Simulation summary

## gas-phase reaction Mn(iPrCp)2 → Mn(iPrCp) + iPrCp
a collision-limit estimate on PBE0-D3(BJ) results
remark: not checked against measurements; the functionals disagree widely; a ground state's spin is unsure
log₁₀ of the upper-bound high-pressure-limit rate coefficient in s⁻¹ at 200 °C: -5.0
log₁₀ of the upper-bound high-pressure-limit rate coefficient in s⁻¹ at 300 °C: -0.1
log₁₀ of the upper-bound high-pressure-limit rate coefficient in s⁻¹ at 400 °C: 3.3